First-principles data

1. amorphous HfO2 on amorphous InGaZn4O7, Ga atom (bonded to 3 O at 1.83 to 1.92 Å and 1 N at 1.91 Å; bonded to the added N; 0.5 Å into the amorphous InGaZn4O7 from the interface) at an O vacancy with added NH (charge 0; 1.2 Å into the amorphous InGaZn4O7 from the interface) in a stack: HSE06 (remark: one small model of the interface) ground-state IAO charge of Ga 0.90 e
2. polar orthorhombic (Pca21) Hf0.5Zr0.5O2 with Ti on 6.25% of the cation sites, (111) film at -3% biaxial strain, one quasi-random Hf15Zr15Ti2O64 cell, uniform polarization reversal with the polar and spacer layers swapping roles: HSE06 on r2SCAN+rVV10 geometries (remark: not checked against measurements) ferroelectric switching barrier 16.6 meV per formula unit
3. borophosphosilicate glass with three B and two P to 14 Si (modelled as Si28B6P4O75), reaction Si-O + HF → Si-F + H-O of one molecule with one Si-O bond, at one 1.6 Å bond picked for a low transition state, with the attacked Si bonded to 4 O, and the leaving O to 2 Si at an angle of 138° to the bond, with the molecule beside it, before it reacts: r2SCAN+rVV10 (remark: the glass is a bond-switching model) d(Si–O) between the attacked and leaving atoms 1.60 Å, Si(attacked)–F(molecule) distance 3.19 Å, F(molecule)–H(transferred) distance 0.98 Å, r(leaving O···transferred H) 2.31 Å
4. amorphous multicomponent oxide with In, Ga and Zn cations in a mole ratio of 2:1:2, O atom (bonded to 3 In at 2.03 to 2.36 Å), pristine, quenched model 4: HSE06 on r2SCAN geometries (remark: such values missed their lab check; a learned potential made the glass) ¹⁷O quadrupole coupling constant (C_Q) 5.32 MHz
5. Rh vacancy in the (210) surface of fcc Rh, unreconstructed: GGA-PBEsol (remark: the same calculation in r2SCAN missed its lab check on pure metals' adatoms; this ideal face wouldn't be stable in equilibrium) Em (∥ [001]) 1.27 eV, energy barrier to migration at right angles to [001] 1.27 eV
6. interstitial O at the asymmetric 52.2° grain boundary (3 -4 0)/(2 -11 10) (Σ75) in bcc Mo, site ranked 58 of 142 from the most stable by a learned potential, 0.67 solute atoms per nm²: r²SCAN (remark: it moved off that site as it relaxed) shortest oxygen-molybdenum distance 2.02 Å, QTAIM (Bader) atomic charge of the O solute -1.24 e, Voronoi volume of the oxygen solute atom 11.4 Å3
7. cubic Al (Fm-3m, cubic), complex of off-centre F_Al with one O interstitial, supercell of 108 sites, d(F–O) = 2.67 Å, no host neighbors in common, CN(F–Al) = 3, CN(O–Al) = 3: RPBE on rescaled r2SCAN geometries (remark: not checked against measurements; takes r2SCAN's k-mesh correction, which is too large for this functional; may include binding to the vacancy beside F; the interaction reaches far, so further shells and periodic images may matter) E_bind (> 0 attractive, < 0 repulsive) 0.284 eV
8. loss of one F atom from adsorbed SiFI₃ to the surface, forming SiI₃* and F*, on Si-terminated MoSi₂(112) in the tetragonal phase: harmonic transition-state theory on RPBE//rev-vdW-DF2 (remark: an adsorbate has partly split; the path may rise further; a lower path, on which other bonds change too, may exist; the barrier may be far too high, as the path may not begin at the reactant's lowest pose; only an estimate, as no saddle converged) log10 of the forward rate constant in s⁻¹ at 200 °C -8.0, log10 of the forward rate constant in s⁻¹ at 300 °C -4.6, log10 of the forward rate constant in s⁻¹ at 400 °C -2.3